DFT results

At the r²SCAN+rVV10 level, the etch step *IrF4 + *F → IrF5(g) (the Ir is an adatom, and takes F from the terrace) on Ir(111) with its terrace covered by 1.0 F per nm² (surface unit cell of 1.02 nm²) (remark: other bonds change too) shows a Bader charge of the reacting F atom at the transition state of -0.59 e.

According to r2SCAN meta-GGA, Si-site Mg paired with the C vacancy (Mg_Si–V_C) in 4H-CSi (hk pair with h on the C sublattice and k on the Si sublattice, net magnetic moment 0 μB when the charge is 0 and 1 μB when it is -1) (remark: such barriers missed their lab check, and real ones can be far lower) has a Marcus capture barrier (electron capture at charge 0) of 0.07 eV, a classical capture barrier from the configuration-coordinate curves (hole capture at charge -1) of 1.56 eV and a Marcus capture barrier (hole capture at charge -1) of 1.18 eV.

According to HSE06 on r²SCAN+rVV10 geometries, wurtzite AlN containing 50 at.% gallium relative to total cations (zero stress, one Al24Ga24N48 SQS supercell, best unconstrained minimum-energy path found for switching 48 f.u.) (remark: not checked against measurements) has a switching barrier of 100.8 meV per formula unit.

At the rev-vdW-DF2 level, the surface step CH2CO* + O* → CHCO* + OH* on the (111) face of nickel (remark: this method missed its lab check) shows an activation barrier from the separately adsorbed reactants of 1.04 eV.

According to DD-PBE0 on HSE06 geometries, Si-site C (C_Si) in β-N4Si3 (charge -1, spin 1/2, about C1 symmetry, nucleus: Si with 4 N at 1.72 to 1.75 Å, 2.72 Å from the atom with the most spin) (remark: this charge is never the stable one; the isotropic part lacks core polarization) has an isotropic ²⁹Si hyperfine coupling a of -48.3 MHz and an axial ²⁹Si hyperfine coupling b (A∥ = a + 2b) of -2.38 MHz.

According to transition-state theory on HSE06-D3(BJ)//r²SCAN+rVV10, the reaction BuSH → SBu* + H* (by S-H scission; BuSH = butanethiol) on amorphous HfO2 with 6.7×10¹⁴ OH/cm² (lateral cell area 1.19 nm², under 10 Pa of gas) (remark: r2SCAN+rVV10 missed its lab check on sticking probabilities; one patch of a glass that a learned potential made; the product can fall back, so it assumes a further step that takes 1 s; the product is barely a minimum; with estimated vibrations) has a log10 of the net rate per site in s⁻¹, ignoring competing reactions (150 °C) of -2.7, a log10 of the net rate per site in s⁻¹, ignoring competing reactions (250 °C) of -4.5, a log10 of the net rate per site in s⁻¹, ignoring competing reactions (350 °C) of -6.1 and a log10 of the net rate per site in s⁻¹, ignoring competing reactions (450 °C) of -7.2.

According to PBE0-D3(BJ)/SMD//B3LYP-D4, In–N bond cleavage in In(OH)2(H2O)-NHIn(OH)2(H2O) (a cluster model of InN) by HF in aqueous solution (3 additional explicit waters, etchant concentration 1 mol/L, via initial coordination of the entering group to the metal) (remark: this method missed its lab check; the change with temperature is unreliable; the metal has fewer neighbors than in many solids, so may react far more easily than its film; the metal may hold too few waters; ωB97M-V's barriers on metals are below measured ones; forms with a further bridge, which can be much lower, were left out) has a log10 of the Eyring rate per bond in s⁻¹ (80 °C, 1 mol/L of etchant) of 1.9.

According to r²SCAN+rVV10, the reaction RuCpEt(CO)2 → Ru(C5H5)Et(CO)* + CO* (RuCpEt(CO)2 = dicarbonyl(cyclopentadienyl)(ethyl)ruthenium) at a full inhibitor layer of acetylacetone (enol) (bound by Hacac → C5H7O2* + ½ H2; 2.5 per nm²) on Ru (0001), bare (1.57 nm² surface unit cell) (remark: not checked against measurements; the inhibitors move aside, over an unknown barrier) has a reaction energy (from the separated reactants to the adsorbed products) of 0.07 eV.

At the rev-vdW-DF2//r²SCAN+rVV10 level, rearranged bare β-Ga2O3(010) after HCl adsorption to a coverage of 15.3 nm⁻² (surface unit cell of 1.37 nm²) (remark: a rebuilt layer, which a real surface needn't reach) shows a shift of the vacuum level from the unmodified surface (against the potential deep in the slab) of -0.45 eV.

At the B2GP-PLYP-D3(BJ)//ωB97X-D3(BJ) level, gaseous NiH(dmap) (name: (1-dimethylamino-2-propoxo)hydridonickel) (remark: not checked against measurements; an electronic state is unsure) shows an anion vertical detachment energy of 1.54 eV.

According to B3LYP-D4/C-PCM with no outer waters, aqueous [RuO2F(OH)(H2O)] (trigonal bipyramidal, triplet) has a O-H bond length of the most positive H of 0.975 Å, a zero-point energy of 124.2 kJ/mol and a coordination number of Ru of 5.

According to ωB97M-V//ωB97X-D3(BJ), the gas-phase ion-pair formation e⁻ + i-C3F7I → CF3CICF3⁺ + F⁻ + e⁻ (parent molecule: heptafluoro-2-iodopropane) (remark: not checked against measurements) has a thermochemical threshold energy at 0 K of 10.40 eV.